free-standing HfO₂ slab (parent phase: polar orthorhombic Pca21, orientation: (001), cation layers: 3), polar axis c, with 1 × (OH⁻ added on the positive face and H⁺ added on the negative face) per 26 Å² cell
functional: LDA on r²SCAN+rVV10 geometries
remark: not checked against measurements; the bare film is only metastable
energy change from the bare film (per pair of charges put on the faces, taking up H2O, negative if favorable): -3.909 eV